| formula | space group | system | measured | method | remark | result |
|---|---|---|---|---|---|---|
| Nb5Zr | Cmmm | at 7.5 GPa | - | HISS | - | volume 18.0 Å³ per atom |
| RhRuHfMg | F-43m | - | - | BEEF-vdW | without LO-TO splitting | highest zone-center phonon frequency 298 cm⁻¹ |
| ScCdSbTe | R3m | - | - | hybrid DFT (HSE06) | - | computed band gap 2.23 eV |
| TiAu2Zn | P4/mmm | - | - | DFT (PBEsol) | - | resistivity at 300 K 17.5 μΩ cm |
| MgZnPb2Br8 | C2/m | - | - | r²SCAN+rVV10 | - | computed smallest direct gap 3.438 eV |
| Rh2MgO6 | P-31m | - | - | DFT (PBEsol) | - | elastic constant C33 138.9 GPa; elastic constant C44 74.52 GPa; Poisson's ratio (Hill average) 0.289; longitudinal speed of sound in a polycrystal 6.059 km/s; transverse speed of sound in a polycrystal 3.298 km/s; elastic Debye temperature 499.3 K |
| AgCuLa2Mg2P4 | Cm | - | - | hybrid DFT (HSE06) | - | computed band gap 1.10 eV |
| cubic CdSe | F-43m | -0.8% uniaxial strain along [111] | unstrained CdSe (sphalerite, F-43m): band gap = 1.7 eV (300 K, direct) | DD-r²SCANH | - | computed band gap 1.52 eV |